Within PBEsol on r²SCAN geometries, the model's only Ta atom bonded to six N and two Ta in the electrode in a stack of a-HfO2 between two TaN(001) contacts (remark: atoms' shifts narrowly missed their lab check; one small model of the interface) is found to have a Ta 4f binding-energy shift in the initial-state approximation with respect to the mean peak position in the electrode interior of -0.30 eV.

Within r²SCAN-D4//ωB97X-D3(BJ), gas-phase ScCl2Br fragmenting into ScCl2 and atomic bromine (remark: not checked against measurements) is found to have a 0 K bond dissociation energy of 4.64 eV.

Within r²SCAN+rVV10, tetragonal (P42/nmc) Hf0.5Zr0.5O2 with Ga on 18.8% of the cation sites and compensating vacancies on 4.69% of the O sites (stress-free, one quasi-random Hf13Zr13Ga6O61 cell) (remark: the tetragonal cell is distorted, and is tetragonal only on average) is found to have an average AIM (Bader) charge of Ga of 2.00 e, an average AIM (Bader) charge of Hf of 2.73 e, an average AIM (Bader) charge of Zr of 2.68 e and an average AIM (Bader) charge of O of -1.35 e.

iodine adatom on the (111) surface of nickel was studied in rev-vdW-DF2 (remark: this method missed its lab check), where its Ead (negative = bound) equals -3.19 eV and its E_f (vs. HI(g), H2(g)) equals -2.06 eV.

An O atom (neighbours In at 2.06 Å (which has 6 O), In at 2.07 Å (5 O), In at 2.18 Å (6 O)) in amorphous In-Ga-Zn-O (In:Ga:Zn = 4:1:1) (defect-free, quenched sample 1) was studied in r2SCAN (remark: not checked against measurements; a learned potential made the glass), where its initial-state O 1s binding energy relative to the average for oxygen in the defect-free film equals -0.06 eV.

the reaction SiH2N(CH3)2* → N(CH3)2* + SiH2* on Ru/Si-terminated CsCl-type RuSi(110) was studied in optB88-vdW//rev-vdW-DF2 (remark: the same calculation in rev-vdW-DF2 missed its lab check; the saddle has no imaginary mode on a rigid slab), where its energy barrier for the surface reaction from the adsorbed initial state equals 1.11 eV.

Within r²SCAN+rVV10, one K atom on free-standing monolayer h-BN with a four-atom hole (one N and its three neighbours) whose 6 rim atoms are replaced by O (at the transition state for passing through) is found to have an E_def of the sheet of 0.13 eV.

Within RPBE//rev-vdW-DF2, NBN* → BN* + N* on Ir(111) is found to have an energy barrier for the surface reaction from the adsorbed initial state of 0.97 eV.